Simulation summary

the (11$\bar{2}$0) AsGaInP surface [R3m, No. 160] (6.1-Å-thick slab) was studied in HSE06, where its valence band maximum below the vacuum level equals 5.5 eV.